Computed values

We ran r2SCAN meta-GGA on a nanosheet of Mo2SSe3 and found that its harmonic mean of the directional hole effective masses is 0.591 mₑ.